Simulation summary

1. TiIrAu in C2/m, (100) surface, 8.7 Å film: GAM work function 4.64 eV
2. Pu2Ni2In in P4/mbm, (100) surface, 3.5 Å film: DFT-r2SCAN (remark: not the ground state) work function 2.71 eV
3. Ru2CuAl3, (010) film, about 12 Å thick ({110} on the underlying cubic axes), with W for the outermost Ru: BLYP work function 4.21 eV
4. Rb$_{2}$LaOsO$_{6}$ (rubidium lanthanum osmium oxide) in Fm-3m, (110) surface, film thickness 9.0 Å: DFT-HSE06 work function 3.70 eV
5. Zr2Ge in I4/mcm, (101) surface, 4.2 Å film: DFT-r2SCAN work function 3.58 eV
6. intermetallic LaAg$_{2}$Al$_{2}$ in P4/nmm, (100) surface, film thickness 13.2 Å: DFT-HSE06 work function 3.77 eV
7. Mg5IrPd4 in P4/mmm, (110) surface, 9.0 Å film: DFT-PBEsol work function 4.17 eV
8. intermetallic CaNi$_{2}$Cu$_{4}$ in I4/mmm, (101) surface, film thickness 11.3 Å: N12 work function 4.16 eV
9. intermetallic SrRhBi in P2$_{1}$/m, (010) surface, film thickness 9.0 Å: WC work function 3.58 eV
10. intermetallic FeRhPdZn in F-43m, (110) surface, film thickness 4.2 Å: HISS work function 4.57 eV
11. intermetallic WFe$_{2}$Ni in I-4m2, (100) surface, film thickness 3.6 Å: DFT-HSE06 work function 4.44 eV
12. intermetallic TiCo in Cmcm, (001) surface, film thickness 6.0 Å: DFT (LDA) work function 4.36 eV
13. intermetallic SrAgIn in P-62m, (10-10) surface, film thickness 6.7 Å: DFT-r2SCAN work function 2.53 eV
14. intermetallic La$_{4}$YSn$_{3}$ in I4/mcm, (101) surface, film thickness 11.1 Å: DFT-PBEsol work function 3.14 eV
15. Pd2AuTe6(11-20) surface in P-31m, trigonal, d_slab = 14.2 Å: DFT-HSE06 work function 4.61 eV
16. intermetallic TiCo$_{6}$Al$_{5}$ in Cmmm, (010) surface, film thickness 12.0 Å: DFT-HSE06 work function 4.87 eV